{"compound": "K2CuCl", "space_group": "Cmcm", "system": "on the lattice of K2CuBr", "method": "PET-MAD-S 1.6 (machine-learned potential)", "remark": "without LO-TO splitting", "top zone-centre optical mode [cm-1]": 223}
{"compound": "CdGa2Se2", "space_group": "R-3m", "method": "r2SCAN", "remark": "without LO-TO splitting", "top zone-centre optical mode [cm-1]": 308}
{"compound": "MnO₄Sr₂", "space_group": "I4/mmm, No. 139", "system": "biaxially strained by +2.4% in the (100) plane", "method": "SevenNet-l3i5 (machine-learned potential)", "remark": "not the ground state; without LO-TO splitting", "top zone-centre optical mode [cm-1]": 490}
{"compound": "BaNiSbSn", "space_group": "Cmcm, No. 63", "method": "MACE-MPA-0 (machine-learned potential)", "remark": "without LO-TO splitting", "top zone-centre optical mode [cm-1]": 197}
{"compound": "Na2LiInBr2Cl4", "space_group": "P1", "system": "+1.6% uniaxial strain along [100], other dimensions held", "method": "PBEsol", "remark": "without LO-TO splitting", "top zone-centre optical mode [cm-1]": 268}
{"compound": "Nb₅S₆Ta", "space_group": "P3̄1m, No. 162", "system": "biaxially strained by +3% in the (0001) plane", "method": "HSE06", "remark": "without LO-TO splitting", "top zone-centre optical mode [cm-1]": 379}
{"compound": "As₂OSSe", "space_group": "P1, No. 1", "system": "biaxially strained by -1.6% in the (010) plane", "method": "PET-MAD-S 1.6+D3(BJ) (machine-learned potential)", "remark": "without LO-TO splitting", "top zone-centre optical mode [cm-1]": 701}
{"compound": "TaTiSi2As2", "space_group": "P4mm", "method": "PET-OMAD-S (machine-learned potential)", "remark": "without LO-TO splitting", "top zone-centre optical mode [cm-1]": 415}
{"compound": "BaO₆Pb₂Ru", "space_group": "R3̄, No. 148", "method": "SevenNet-l3i5 (machine-learned potential)", "remark": "without LO-TO splitting", "top zone-centre optical mode [cm-1]": 594}
{"compound": "V₅Zn", "space_group": "Cmmm, No. 65", "method": "PBEsol", "remark": "without LO-TO splitting", "top zone-centre optical mode [cm-1]": 301}
{"compound": "AlCo₃Ti₂", "space_group": "P4/mmm, No. 123", "method": "PBEsol", "remark": "without LO-TO splitting", "top zone-centre optical mode [cm-1]": 366}
{"compound": "ZnGeO₃ (zinc metagermanate)", "space_group": "Amm2, No. 38", "method": "MACE-MPA-0 (machine-learned potential)", "remark": "without LO-TO splitting", "top zone-centre optical mode [cm-1]": 771}
{"compound": "PdPt₂Sc₂Zr", "space_group": "C2/c, No. 15", "method": "SevenNet-0 (machine-learned potential)", "remark": "without LO-TO splitting", "top zone-centre optical mode [cm-1]": 192}
{"compound": "As₃Ga₅N₂", "space_group": "Imm2, No. 44", "method": "PBEsol", "remark": "without LO-TO splitting", "top zone-centre optical mode [cm-1]": 548}
{"compound": "AuMoZr₂", "space_group": "P4/mmm, No. 123", "method": "HSE06", "remark": "without LO-TO splitting", "top zone-centre optical mode [cm-1]": 236}
{"compound": "GeLa₂Ru₂Si", "space_group": "P4mm, No. 99", "system": "pressure: 2 GPa", "method": "PET-OMAD-S (machine-learned potential)", "remark": "without LO-TO splitting", "top zone-centre optical mode [cm-1]": 343}
{"compound": "Ga₂S₄Sb", "space_group": "I4/m, No. 87", "method": "GAM", "remark": "without LO-TO splitting", "top zone-centre optical mode [cm-1]": 369}
{"compound": "α-titanium", "space_group": "P6₃/mmc, No. 194", "system": "+1% axial strain along [112̄0] at fixed cross-section", "method": "AM05", "remark": "without LO-TO splitting", "top zone-centre optical mode [cm-1]": 191}
{"compound": "Al₃NP₂", "space_group": "Imm2, No. 44", "system": "pressure: 20 GPa", "method": "PBEsol", "remark": "without LO-TO splitting", "top zone-centre optical mode [cm-1]": 780}
{"compound": "Cs₂ZrCl₆ (caesium zirconium chloride)", "space_group": "P3̄m1, No. 164", "system": "+1.5% axial strain along [11̄00] at fixed cross-section", "method": "PET-OMAD-S (machine-learned potential)", "remark": "without LO-TO splitting", "top zone-centre optical mode [cm-1]": 312}
{"compound": "BrI₂Sc", "space_group": "C2/m, No. 12", "system": "pressure: 1.5 GPa", "method": "rVV10", "remark": "without LO-TO splitting", "top zone-centre optical mode [cm-1]": 259}
{"compound": "In₂NiPd", "space_group": "Fm3̄m, No. 225", "method": "MACE-MPA-0 (machine-learned potential)", "remark": "without LO-TO splitting", "top zone-centre optical mode [cm-1]": 144}
{"compound": "L12 Pt₃Zn", "system": "with the lattice vectors of CoPt₃", "method": "SevenNet-0 (machine-learned potential)", "remark": "without LO-TO splitting", "top zone-centre optical mode [cm-1]": 181}
{"compound": "N₂VY", "space_group": "R3̄m, No. 166", "method": "HSE06", "remark": "without LO-TO splitting", "top zone-centre optical mode [cm-1]": 616}